monoclinic ZrO₂ (P2₁/c), complex formed by Mg at the Zr position and a vacancy on the O sublattice, charge +1, spin 1/2, on the O site with 3 Zr at a mean 2.09 Å, about C1 symmetry, nucleus: Zr with 7 O at 2.04 to 2.28 Å, 4.64 Å from the atom with the most spin | DD-PBE0 on HSE06 geometries (remark: this charge is never the stable one; the isotropic part lacks core polarization) | ⁹¹Zr anisotropic hyperfine coupling constant b (A∥ = a + 2b): -1.12 MHz
wurtzite AlN (P63mc), Zr on Al's site next to a vacancy of Al, charge +1, spin 3/2, about Cs symmetry, nucleus: Zr with 5 N at 1.96 to 2.93 Å, part of the defect, 4.45 Å from the atom with the most spin | HSE06 (remark: the ground state is unsure; the isotropic part lacks core polarization) | ⁹¹Zr anisotropic hyperfine coupling constant b (A∥ = a + 2b): -0.29 MHz
ordered Hf₀.₅Zr₀.₅O₂ (Pc), complex formed by C at the O position and W at the Hf position, polar orthorhombic phase, Hf and Zr in alternate (001) planes, charge -1, spin 1/2, on the O site with 1 Hf and 2 Zr at a mean 2.11 Å, about C1 symmetry, nucleus: Zr with 6 O at 2.10 to 2.28 Å and 1 C at 2.15 Å, 3.53 Å from the atom with the most spin | r2SCAN on HSE06 geometries (remark: hardly checked against measurements for such a metal; the isotropic part lacks core polarization; in a test radical the isotropic part was over 25% off the all-electron value) | ⁹¹Zr anisotropic hyperfine coupling constant b (A∥ = a + 2b): 0.90 MHz
ZrSiO4 (I41/amd), Al on Si's site next to P on Si's site, charge +1, spin 1/2, about Cs symmetry, nucleus: Zr with 8 O at 2.07 to 2.30 Å, 2.23 Å from the atom with the most spin | HSE06 (remark: the isotropic part lacks core polarization) | ⁹¹Zr anisotropic hyperfine coupling constant b (A∥ = a + 2b): 0.60 MHz